Q: What does DFT-r2SCAN give for GdCu2I4Br (I4/m)?
A: The formation energy is -0.94 eV per atom.

Task: estimate the DFT-r2SCAN result for InAlSiS4 (P-42c).
Answer: formation energy -0.91 eV per atom

Task: estimate the DFT-PBE result for Cs9GdTe8 (No. 82).
Answer: formation energy -0.99 eV per atom

Q: What does DFT-PBE give for Li3Sn (No. 194)?
A: The formation energy is -0.30 eV per atom.

Task: estimate the DFT-PBE result for Ba5PtTlGa (No. 69).
Answer: formation energy -0.44 eV per atom

Task: estimate the DFT-r2SCAN result for Mn5Fe2Ir9 (No. 139).
Answer: formation energy -0.30 eV per atom

Q: What does DFT-r2SCAN give for CoBeB2 (No. 26)?
A: The formation energy is -0.09 eV per atom.

Task: estimate the r2SCAN+U result for MnGeO3 (No. 14).
Answer: formation energy -1.92 eV per atom